Simulation summary

Formula  Space group  System  Theory  Remark  Result
InGaZnO₄ with an amorphous structure  -  O atom (neighbours Zn at 1.91 Å (which has 4 O), Zn at 2.06 Å (5 O), In at 2.15 Å (5 O), In at 2.35 Å (6 O); 1.79 Å from the defect) at an O vacancy (charge +2; the missing O was bonded to 1 In, 1 Ga and 1 Zn; nearest metals In at 2.1 Å, Ga at 2.3 Å, Zn at 2.4 Å, In at 3.0 Å and In at 3.4 Å)  LAK with a full core hole on r2SCAN geometries  such values missed their lab check; a learned potential made the glass  O K-edge absorption onset shift relative to the same atom without the defect -0.22 eV; O K-edge XAS spectral centroid relative to that of the same atom in the absence of the defect -0.19 eV
reaction of SiH₂I₂ with HI to form SiHI₃ and H₂ in the gas phase  -  -  PW6B95-D3(BJ)//ωB97X-D3(BJ)  -  298 K reaction enthalpy -67.3 kJ mol⁻¹
hydroxylated (101) face of α-cristobalite (SiO₂) bearing 4.9 Q³ silanols per nm²  -  etch step (*O)2SiF2 + CH3F(g) → (*O)SiF3 + *OCH3 (CH3F breaking the Si-O back bond; once the site has reacted with 1 HF), 1.63 nm² cell  HSE06-D3(BJ)//r2SCAN+rVV10  -  calculated thin-slab bandgap (before the etch step, surface states included) 7.72 eV; vacuum-aligned HOMO level of the starting slab -9.16 eV; vacuum-referenced lowest unoccupied eigenvalue of the slab prior to the step -1.44 eV; calculated thin-slab energy gap at the reaction saddle point, taking surface states into account 3.96 eV; calculated energy gap E_g of the thin slab with its surface states after reaction, before product desorption 7.46 eV
diamond cubic Si  -  Ga_Si-In_Si pair, charge -1, spin 1/2, about C3v symmetry, nucleus: Si with 4 Si at 2.35 to 2.36 Å, 7.94 Å from the atom with the most spin, mean of 3 alike  HSE  -  integrated spin magnetization in the atom's Voronoi volume 0.012 electrons; s-orbital spin population in the atom's PAW sphere 0.001 electrons; p-projected spin magnetization within the atom's PAW sphere 0.004 electrons
SiH₃OC(CH₃)(CHC(CH₃)(O))* → SiH₂OC(CH₃)(CHC(CH₃)(O))* + H* on Si-terminated NiSi₂(111)  -  -  harmonic transition-state theory on rev-vdW-DF2  this method missed its lab check on barriers; a lower, chelated state may have been missed  log10 of the forward rate constant in s⁻¹ at 200 °C 4.5; log10 of the forward rate constant in s⁻¹ at 300 °C 5.8; log10 of the forward rate constant in s⁻¹ at 400 °C 6.8
hydrogenated a-Si containing 10 atomic percent hydrogen (represented by H₁₂Si₁₀₈)  -  reaction Si-Si + H2 → Si-H + H-Si of one molecule with one Si-Si bond, at one 2.34 Å bond picked for a low transition state, with the attacked Si bonded to 4 Si, and the leaving Si to 4 Si at angles of 93°, 104° and 139° to the bond  PBE0-D3(BJ) on r2SCAN+rVV10 geometries  barely checked against measurements; a learned potential made the glass; other bonds change too; some cells of the glass have a lower form; probably about 0.2 eV too low, to judge by coupled cluster on molecules; the highest of 3 saddles  E_TS (vs. free gas + empty glass) 0.88 eV
amorphous In-Ga-Zn oxide (In:Ga:Zn = 5:1:6)  -  Zn atom (bonded to 4 O; 3.49 Å from the defect) at interstitial H (charge +1; as a hydroxyl; nearest metals In at 2.6 Å, In at 2.6 Å, In at 2.7 Å, In at 2.8 Å and Zn at 3.5 Å)  r²SCAN  such values missed their lab check; a learned potential made the glass; includes a lasting rearrangement of the glass  ⁶⁷Zn quadrupole coupling C_Q (eQV_zz/h) 20.7 MHz; η (EFG) 0.35
gaseous TiCpCl2  -  name: dichloro(cyclopentadienyl)titanium  PBE0-D3(BJ)//ωB97X-D3(BJ)  not checked against measurements  ionization energy without geometry relaxation 7.85 eV; first adiabatic ionization energy 7.73 eV; E(neutral) − E(anion) with both at the neutral equilibrium geometry 1.13 eV; EA_adiab 1.44 eV; vertical detachment energy of the anion 1.73 eV
gaseous GaH3(NHMe2)⁻  -  doublet, in loosely held pieces, anion of: (dimethylamine)trihydridogallium  ωB97X-D3(BJ)  the ion is at best metastable  zero-point vibrational energy 3.017 eV
step Si(NH₂)₃(N(SiH₃)₂) + H₂O → Si(OH)(NH₂)₃ + SiH₃(NHSiH₃) in aqueous medium  -  undissociated molecules at 1 mol/L in pure water, no explicit solvent  ωB97M-V/SMD//B3LYP-D4  checked against only a few measurements  Gibbs free energy of reaction at 25 °C -39.8 kJ mol⁻¹; reaction electronic energy -16.6 kJ mol⁻¹
bare Mo(110)  -  methanethiol adsorbed, 1.12 nm² cell, gas at 10 Pa  transition-state theory on rev-vdW-DF2//r2SCAN+rVV10  this method missed its lab check on desorption  log10 of the equilibrium fractional coverage by the intact molecule at 250 °C, ignoring reactions 0.0
bare (0001) face of ruthenium  -  bis(ethylcyclopentadienyl)ruthenium adsorbed on a full inhibitor layer of iodoethane (bound by EtI → C2H4* + I* + ½ H2; 2.5 per nm²), less one molecule per cell,, 1.57 nm² cell, gas at 10 Pa  transition-state theory on r2SCAN+rVV10  not checked against measurements; with estimated vibrations  log10 of the equilibrium fractional coverage by the intact molecule at 250 °C, ignoring reactions 0.0
AlN  F4̄3m  Zr_Al at the (111) intrinsic stacking fault, charge +1, relative to its site in the bulk on the polar fault's lower-energy side  PBEsol on rescaled r2SCAN geometries (VASP)  not checked against measurements; uncertain by about 0.02 eV from the potential step across the fault  relative energy of the site with local hexagonal stacking 0.3 Å from the fault midplane on the cation-face side 0.198 eV; site energy at 2.2 Å from the fault center toward the anion face (hexagonal stacking) 0.478 eV; relative energy of the site with local cubic stacking 2.8 Å from the fault midplane on the cation-face side -0.047 eV
aqueous conversion of [VOCl2(OH)(H2O)2] (distorted octahedral, singlet) to [VOCl2(OH)(H2O)] (square pyramidal, singlet)  -  balanced by liquid water  ωB97M-V/SMD//B3LYP-D4 with no outer waters  not checked against measurements  standard-state Gibbs free energy change (25 °C) 8.0 kJ mol⁻¹
am-Al₂O₃ with a surface OH concentration of 7.2 per nm²  -  Br atom (bonded to Si; Br-Si 2.21 Å; one of 2 alike) of intact adsorbed SiBr4, coverage 0.90 per nm²  HSE06 ΔSCF on r2SCAN+rVV10 geometries  not checked against measurements; one small patch, and a learned potential made the glass; the surface is metastable, as it has a lower form; at best metastable, as a reacted form is lower  ΔBE(Br 3d5/2) vs. Br bonded to Si in SiBr₄(g) -1.93 eV
amorphous HfF4  -  reaction Hf(CH3)3* + F* + CH4(g) → Hf(CH3)4* + HF(g) at a top Hf atom (originally bonded to 6 F), 1.39 nm² cell  rev-vdW-DF2//r2SCAN+rVV10  not checked against measurements; one site of one small amorphous model  reaction energy ΔE for taking up the ligand 3.10 eV
SiI₃OC(CH₃)(CHC(CH₃)(O))(ads) → acac(ads) + SiI₃(ads) on NiSi(111) (Ni/Si-terminated)  -  acac: acetylacetonate  harmonic transition-state theory on rev-vdW-DF2  this method missed its lab check on barriers; only an estimate, as no saddle converged  log10 k_b (s⁻¹ per site, unit coverages) at 300 °C -2.0; log10 of the fraction of gas-phase collisions with the surface that lead to reaction at 300 °C 0.0
gas-phase reaction Ag(hfac)(PMe3) → Ag(hfac) + PMe3  -  hfac: hexafluoroacetylacetonato  a collision-limit estimate on r2SCAN-D4//PBE0-D3(BJ)  not checked against measurements  common logarithm of an upper bound on the high-pressure-limit rate constant in s⁻¹ at 200 °C -3.1; common logarithm of an upper bound on the high-pressure-limit rate constant in s⁻¹ at 300 °C 0.6; common logarithm of an upper bound on the high-pressure-limit rate constant in s⁻¹ at 400 °C 3.2
Si₃N₄(0001) (β phase, NH₂: 6.0 nm⁻², NH: 6.0 nm⁻²)  -  F atom (in F5Mo; bonded to Mo; 2.1 Å above the adsorbate-free surface's top heavy atom; one of 4 alike) of reacted MoF6 (split into F5H2MoN (with NH2 from the slab, with no bond to the surface) and F (on Si)), coverage 0.67 per nm²  PBEsol ΔSCF on r2SCAN+rVV10 geometries  its lab check passed, but had no case like this; other products may be lower; less sure, as electrons probably drifted into a level that the hole pulls down  F 1s XPS peak position on a binding-energy scale zeroed at the adsorbate-free surface's vacuum level and calibrated with one measured line 688.91 eV
bare (1̄11)-oriented monoclinic HfO₂ surface  -  ordered monolayer of the thiol C18H38S (R-SH → RS* + H*, R = octadecyl, H* on a surface anion), 4.58 molecules per nm², 2 per cell  rev-vdW-DF2  this kind of calculation missed its lab check; protons moved, so the layer isn't quite the equation's product  ML thickness (top atom of uncoated substrate to top atom of film, leaving out H) 18.9 Å
4H-SiC  -  B_C-Cl_C pair, 4H polytype, charge +2, Cs symmetry  RPBE at r2SCAN's lattice  -  average B–Si bond length over 3 bonds to the defect B 1.890 Å
gaseous Fe(CO)3(CNMe)  -  name: tricarbonyl(methyl isocyanide)iron  ωB97M-V without VV10//ωB97X-D3(BJ)  not checked against measurements; a ground state's spin is unsure  mean electronic polarisability at zero frequency 18.0 Å^3
gaseous BMe3(PH3)  -  name: trimethyl(phosphine)boron  B2GP-PLYP-D3(BJ)//ωB97X-D3(BJ)  not checked against measurements; the ion is at best metastable  VDE of the anionic complex of weakly interacting fragments 2.13 eV
Ge–As pair (neutral atoms, isolated)  -  lowest electronic state found  scalar-relativistic r2SCAN  -  ε_HOMO(R = 0.25 Å) -1.47 eV; ε_HOMO(R = 0.3 Å) -1.60 eV; ε_HOMO(R = 0.35 Å) -2.49 eV; ε_HOMO(R = 0.4 Å) -4.03 eV; ε_HOMO(R = 0.45 Å) -3.98 eV; ε_HOMO(R = 0.5 Å) -3.02 eV
bismuth-doped SiGe (F-43m) with a dopant concentration of 8.7×10²⁰ atoms/cm³ (3.7% of the germanium replaced)  -  ordered alloy, periodic array of neutral dopants, at the undoped r2SCAN lattice, no spin-orbit coupling  TASK on r2SCAN geometries  not checked against measurements  Fermi level position with respect to the conduction band edge (E_F − E_c) 0.260 eV
gas-phase dissociative ionization e⁻ + B(vinyl) → B + C2H3⁺ + 2 e⁻  -  -  r2SCAN-D4//ωB97X-D3(BJ)  not checked against measurements  thermochemical reaction threshold ΔE(0 K) 12.78 eV
indium gallium oxide (amorphous, 1 In per 1 Ga)  -  H atom (of a hydroxyl; nearest O at 0.980 and 1.88 Å; its O has Ga at 2.06 Å (which has 5 O), In at 2.25 Å (5 O)) at interstitial H (charge -1; as a hydroxyl; nearest metals Ga at 2.5 Å, In at 2.6 Å, Ga at 2.8 Å, In at 3.2 Å and In at 3.3 Å)  HSE06 on r2SCAN geometries  such values missed their lab check, which had only other elements; a learned potential made the glass; metals trap two of the electrons, and in HSE06 such forms are almost never as stable as charge +1  ²H quadrupole coupling constant C_Q 0.252 MHz; η (EFG) 0.04
slab model of the orthorhombic Pca21 Hf₀.₅Zr₀.₅O₂ (101) surface (free-standing, 8 cation layers)  -  polar axis c, Hf and Zr in alternate planes, at -1.5% biaxial strain, bare, faces named by its polarization as cut  LDA on r2SCAN+rVV10 geometries  not checked against measurements  bulk energy difference ΔE (equally strained parent crystal minus unstrained monoclinic P21/c) 41.4 meV per cation
amorphous In-Ga-Zn-O (In:Ga:Zn = 2:1:3)  -  Zn atom (bonded to 5 O; to 6 O without the defect; 2.53 Å from the defect) at an O vacancy (charge +2; the missing O was bonded to 1 In, 1 Ga and 2 Zn; nearest metals Zn at 1.8 Å, In at 2.1 Å, Zn at 2.5 Å, Ga at 2.7 Å and Zn at 3.1 Å)  r²SCAN  such values missed their lab check; a learned potential made the glass; includes a lasting rearrangement of the glass  ⁶⁷Zn quadrupole coupling C_Q (eQV_zz/h) -14.4 MHz; η (EFG) 0.29
amorphous MoO₃ slab with a surface OH density of 4.1 per nm², modeling the native oxide on molybdenum  -  HfCl4 adsorbed on a full inhibitor layer of 3-hexyne (bound by hexyne + H* → C6H11*; 2.7 per nm²), 1.46 nm² cell  optB88-vdW//r2SCAN+rVV10  not checked against measurements; one patch of a glass that a learned potential made  energy change on adsorption of the intact molecule (negative if bound) -1.04 eV
CH₃Cl* → CH₃* + Cl* on Rh(211)  -  -  RPBE//rev-vdW-DF2  not checked against measurements  reaction energy at infinite separation of the adsorbed species -1.51 eV
the reaction CH3C* → CH2C* + H* on Pt(111)  -  -  optB88-vdW//rev-vdW-DF2  the same calculation in rev-vdW-DF2 missed its lab check  intrinsic activation energy of the surface step, from the adsorbed reactant 1.22 eV